{"formula": "atomic N adsorbed on hydroxylated monoclinic HfO2(-111), with 2.3 terminal OH, 2.3 bridging OH and 2.3 H2O per nm²", "case": "coverage of 0.76 nm⁻²", "xc": "rev-vdW-DF2//r²SCAN+rVV10", "remark": "not checked against measurements; at best metastable, as a reacted form is lower in r2SCAN+rVV10; a bond of the surface opens", "electronic adsorption energy ΔE_ads, exothermic negative [eV]": -1.86, "E(adsorbate/surface) − E(surface) − ½E(N2) [eV]": 3.29}
{"formula": "CO2 adsorbed on the silicon-terminated (112) face of tetragonal MoSi2 already covered with 12.1 oxygen atoms per square nanometer", "case": "A = 1.24 nm²", "xc": "r²SCAN+rVV10//rev-vdW-DF2", "remark": "the same calculation in rev-vdW-DF2 missed its lab check on clean surfaces; the surface itself rearranges; the layer has a lower arrangement that the search missed; may include a further rebuilding of the surface", "adsorbate binding energy (negative = attractive) [eV]": -0.37}
{"formula": "N2H4 adsorbed on (10-11)-oriented ε-TaN terminated by nitrogen atoms", "xc": "r²SCAN+rVV10//rev-vdW-DF2", "remark": "the same calculation in rev-vdW-DF2 missed its lab check", "adsorbate binding energy (negative = attractive) [eV]": -2.23, "formation energy relative to NH3(g) and H2(g) [eV]": -0.18}
{"formula": "RuO4 adsorbed on an amorphous SiO2 surface with 2.1 –OTMS and 2.1 OH per nm²", "case": "associative (non-dissociative) adsorption at 0.69 nm⁻²", "xc": "r²SCAN+rVV10", "remark": "not checked against measurements; distant slab atoms move, so it may depend on the cell's size; one small patch, and a learned potential made the glass; the surface is metastable, as it has a lower form; at best metastable, as a reacted form is lower in r2SCAN+rVV10", "electronic adsorption energy ΔE_ads, exothermic negative [eV]": -0.58}
{"formula": "hexafluoroacetylacetone (enol) adsorbed on Si0.5Ge0.5(100), with OH on each dimer's Si and H on its Ge, on alternate sides of the row", "case": "associative (non-dissociative) adsorption at 0.82 nm⁻²", "xc": "r²SCAN+rVV10", "remark": "not checked against measurements; one random arrangement of the alloy; at best metastable, as a reacted form is lower in r2SCAN+rVV10", "electronic adsorption energy ΔE_ads, exothermic negative [eV]": -0.64}
{"formula": "N2H4 on the (110) surface of molybdenum precovered with 6.2 oxygen atoms per nm²", "case": "A = 1.12 nm²", "xc": "optB88-vdW//rev-vdW-DF2", "remark": "the same calculation in rev-vdW-DF2 missed its lab check on clean surfaces", "adsorbate binding energy (negative = attractive) [eV]": -1.65, "coverage-induced change in adsorption energy from the clean surface (positive if weaker) [eV]": 0.07}
{"formula": "HfCp(NMe2)3 adsorbed on Si(111), with one CH3 on each top Si atom", "case": "associative (non-dissociative) adsorption at 0.87 nm⁻²", "xc": "RPBE-D3//r²SCAN+rVV10", "remark": "not checked against measurements", "electronic adsorption energy ΔE_ads, exothermic negative [eV]": -0.54}
{"formula": "Mo(NtBu)2(NMe2)2 adsorbed on TiN(111), with a full layer of O in the places of the next N", "case": "associative (non-dissociative) adsorption at 0.68 nm⁻²", "xc": "rev-vdW-DF2", "remark": "not checked against measurements; an idealized termination; a bond of the surface opens", "electronic adsorption energy ΔE_ads, exothermic negative [eV]": -1.72}
{"formula": "Ir(acac)3 adsorbed on Ir(111) precovered with 7.4 Si per nm²", "case": "1.61 nm² cell, acac: acetylacetonate", "xc": "RPBE//rev-vdW-DF2", "remark": "the same calculation in rev-vdW-DF2 missed its lab check on clean surfaces", "adsorbate binding energy (negative = attractive) [eV]": -0.12, "coverage-induced change in adsorption energy from the clean surface (positive if weaker) [eV]": -1.65}
{"formula": "SO2 adsorbed on bare C54-TiSi2(001)", "case": "coverage 0.64 per nm², intact", "xc": "rev-vdW-DF2", "remark": "not checked against measurements; the thin slab distorts; the surface is metastable, as it has a lower form; at best metastable, as a reacted form is lower in r2SCAN+rVV10", "electronic adsorption energy ΔE_ads, exothermic negative [eV]": -3.23}
{"formula": "C2H2 on Al/Ni-terminated NiAl(110) with 12.8 preadsorbed Al atoms/nm²", "case": "A = 0.94 nm²", "xc": "rev-vdW-DF2", "remark": "this method missed its lab check on clean surfaces", "adsorbate binding energy (negative = attractive) [eV]": -1.95, "coverage-induced change in adsorption energy from the clean surface (positive if weaker) [eV]": 0.20}
{"formula": "freestanding MoSe2 monolayer with adsorbed H2O", "case": "associative (non-dissociative) adsorption at 0.66 nm⁻²", "xc": "rev-vdW-DF2//r²SCAN+rVV10", "remark": "not checked against measurements", "electronic adsorption energy ΔE_ads, exothermic negative [eV]": -0.13}
{"formula": "GaEt3 adsorbed on a free monolayer of MoS2, with one top S in 16 missing", "case": "coverage 0.72 per nm², intact", "xc": "HSE06-D3//r²SCAN+rVV10", "remark": "not checked against measurements", "electronic adsorption energy ΔE_ads, exothermic negative [eV]": -1.07}
{"formula": "SiH4 adsorbed on amorphous Al2O3 with 7.2 F per nm²", "case": "associative (non-dissociative) adsorption at 0.90 nm⁻²", "xc": "rev-vdW-DF2//r²SCAN+rVV10", "remark": "not checked against measurements; one small patch, and a learned potential made the glass; the surface is metastable, as it has a lower form", "electronic adsorption energy ΔE_ads, exothermic negative [eV]": -0.40}
{"formula": "EtI adsorbed on bare W(110)", "case": "associative (non-dissociative) adsorption at 0.88 nm⁻²", "xc": "vdW-DF2", "remark": "the same calculation in r2SCAN+rVV10 missed its lab check; at best metastable, as a reacted form is lower in r2SCAN+rVV10", "electronic adsorption energy ΔE_ads, exothermic negative [eV]": -0.75}
{"formula": "adsorbed AlCl3 on a bare monoclinic WO3 (001) surface", "case": "associative (non-dissociative) adsorption at 0.92 nm⁻²", "xc": "RPBE-D3//r²SCAN+rVV10", "remark": "not checked against measurements; counts from the monomer, though the vapour can be largely dimers", "electronic adsorption energy ΔE_ads, exothermic negative [eV]": -1.37}